At the HSE06 level, a defect pair of a Mg substitutional on Si and H at an interstitial site in 4H-carborundum shows a transition level above valence band (+1/0) of 0.24 eV, a transition level below conduction band (+1/0) of 2.90 eV, a transition level above valence band (0/-1) of 0.65 eV and a transition level below conduction band (0/-1) of 2.49 eV.
According to HSE06, a P substitutional on Si in 9R-barium metasilicate (3b site (0, 0, 0.5)) has a transition level above valence band (+1/-1) of 4.25 eV and a transition level below conduction band (+1/-1) of 1.06 eV.
At the HSE06 level, H at an interstitial site in SnGeS3 (P21/c) shows a transition level above valence band (+1/-1) of 1.24 eV and a transition level below conduction band (+1/-1) of 0.93 eV.
At the PBE0 level, N on O's site in α-Al2O3 (R-3c) (remark: N_O(+4) may not be converged) shows a transition level above valence band (+4/+3) of 0.57 eV.
At the HSE06 level, a Zr substitutional on Sc in cubic scandium sesquioxide shows a transition level above valence band (+1/-1) of 5.21 eV and a transition level below conduction band (+1/-1) of 0.48 eV.
According to r²SCAN with HSE06 band edges, interstitial H in CdP4 (P21/c) has a transition level above valence band (+1/-1) of 0.54 eV and a transition level below conduction band (+1/-1) of 0.49 eV.
According to HSE06, a Ta-on-Sc antisite in scandium orthotantalate (ScTaO4) (Pnc2) has a transition level above valence band (-1/-2) of 5.03 eV and a transition level below conduction band (-1/-2) of 0.21 eV.
According to HSE06, a N substitutional on Se in In6Se7 (P21/m) (Wyckoff 2e, x = 0.16, y = 0.25, z = 0.49) (remark: further charges may be stable) has a transition level above valence band (+1/-1) of 0.03 eV and a transition level below conduction band (+1/-1) of 0.28 eV.
At the HSE06 level, a Tm substitutional on Ag in silver indium tungsten oxide (AgInW2O8) (P2/c) (remark: further charges may be stable; 4f levels left out) shows a transition level above valence band (+2/+1) of 2.56 eV and a transition level below conduction band (+2/+1) of 0.96 eV.
According to DD-RSH-CAM, Ni at an interstitial site in polar orthorhombic zirconium(IV) oxide has a transition level above valence band (+4/+3) of 0.34 eV, a transition level below conduction band (+4/+3) of 6.10 eV, a transition level above valence band (+3/+2) of 0.58 eV, a transition level below conduction band (+3/+2) of 5.87 eV, a transition level above valence band (+2/+1) of 4.65 eV and a transition level below conduction band (+2/+1) of 1.79 eV.
Measurements on CdSe (P63mc) find a defect level above the valence band of 1.69 eV (for Ti, donor (0/+), substitutional on cation site). At the HSE06 level, a Ti substitutional on Cd in wurtzite cadmium(II) selenide shows a transition level above valence band (+2/+1) of 0.40 eV, a transition level below conduction band (+2/+1) of 1.18 eV, a transition level above valence band (+1/0) of 1.46 eV and a transition level below conduction band (+1/0) of 0.12 eV.
At the r²SCAN with HSE06 band edges level, interstitial O in CaZnO2 (Pna21) shows a transition level above valence band (0/-1) of 1.96 eV, a transition level below conduction band (0/-1) of 1.88 eV, a transition level above valence band (-1/-2) of 2.31 eV and a transition level below conduction band (-1/-2) of 1.53 eV.
At the r²SCAN+rVV10 with HSE06 band edges level, a N substitutional on S in BaLaAuSeS2 (Cmcm) (remark: further charges may be stable) shows a transition level above valence band (+1/-1) of 0.70 eV and a transition level below conduction band (+1/-1) of 1.73 eV.
According to r²SCAN with HSE06 band edges, a Nb-on-Cu antisite in CuNbO3 (C2/m) (4g site at (0, 0.15, 0)) (remark: further charges may be stable) has a transition level above valence band (+4/+3) of 0.42 eV, a transition level below conduction band (+4/+3) of 1.79 eV, a transition level above valence band (+3/+2) of 1.48 eV and a transition level below conduction band (+3/+2) of 0.73 eV.
At the r²SCAN level, a defect pair of a C substitutional on Si and a vacant O site in alpha-quartz silicon(IV) oxide (P3221) (remark: C_Si–v_O(0) may not be converged; C_Si–v_O(0) has rearranged away from the named sites) shows a transition level above valence band (0/-1) of 5.62 eV.
At the r²SCAN with HSE06 band edges level, H at an interstitial site in NASICON-type rubidium zirconium phosphate shows a transition level above valence band (+1/-1) of 4.30 eV and a transition level below conduction band (+1/-1) of 2.02 eV.
At the DD-RSH-CAM level, F on O's site in Sr2CuGaO3S (P4/nmm) (site 2c at 0.25 0.25 0.57) (remark: further charges may be stable) shows a transition level above valence band (+1/-1) of 2.85 eV and a transition level below conduction band (+1/-1) of 0.24 eV.
According to r²SCAN with HSE06 band edges, a vacant S site in Mg3HgS4 (Pmn21) (4b site (0.24, 0.34, 0.13)) (remark: further charges may be stable) has a transition level above valence band (+2/0) of 1.61 eV and a transition level below conduction band (+2/0) of 1.61 eV.
According to r²SCAN+rVV10 with HSE06 band edges, a vacant F site in C20H4F10O6 (P21/c) (Wyckoff 4e, x = 0.1, y = 0.03, z = 0.67) has a transition level above valence band (+1/0) of 0.49 eV, a transition level below conduction band (+1/0) of 4.17 eV, a transition level above valence band (0/-1) of 3.25 eV and a transition level below conduction band (0/-1) of 1.41 eV.
According to HSE06, a Cr substitutional on Li in lithium hydride (LiH) (Fm-3m) has a transition level above valence band (+1/0) of 2.81 eV and a transition level below conduction band (+1/0) of 1.16 eV.
According to HSE06, a vacant Al site in kyanite-type Al2GeO5 (2i Wyckoff site with reduced coordinates (0.04, 0.32, 0.3)) has a transition level above valence band (-2/-3) of 2.63 eV and a transition level below conduction band (-2/-3) of 3.41 eV.
According to r²SCAN with HSE06 band edges, a S-on-In antisite in orthorhombic silver indium disulfide (remark: further charges may be stable) has a transition level above valence band (+1/0) of 0.51 eV, a transition level below conduction band (+1/0) of 1.10 eV, a transition level above valence band (0/-1) of 0.97 eV and a transition level below conduction band (0/-1) of 0.64 eV.
At the HSE06 level, a defect pair of a N substitutional on S and a Nb substitutional on W in 2H-tungsten(IV) sulfide shows a transition level above valence band (0/-1) of 0.25 eV, a transition level below conduction band (0/-1) of 1.26 eV, a transition level above valence band (-1/-2) of 0.79 eV and a transition level below conduction band (-1/-2) of 0.72 eV.
At the r²SCAN with HSE06 band edges level, a Mg substitutional on Ga in Ga4As3P (P-43m) shows a transition level above valence band (0/-1) of 0.04 eV and a transition level below conduction band (0/-1) of 1.63 eV.